Computed values

formula	space group	functional	G-modulus [GPa]	Young's modulus E [GPa]
scheelite SrWO4	I41/a	r²SCAN	35	92